Calculated properties

Within PBEsol, a (110)-oriented surface of Sr2MgBi2 in Cmc2_1 (14.1 Å thick film) is found to have an ionization energy of 3.02 eV.